compound; symmetry; functional; bulk modulus [GPa]
AlInBaTe4; P4/nbm; GGA-PBEsol; 23